When fluorine-assisted abstraction SiH4* + F* → SiH3* + HF* on Mo(110) precovered with 10.7 F per nm² (supercell area of 1.12 nm²) is calculated with rev-vdW-DF2 (remark: this method missed its lab check on clean surfaces' barriers; an adsorbed state may be short-lived; the layer rearranges into a higher form than its reference, and a lower one may exist; the layer has a lower arrangement that the search missed; the barrier may be too high, as the path starts above the reactants' lowest state; only an estimate, as no saddle converged), the reverse activation barrier from the separately adsorbed products is 1.58 eV.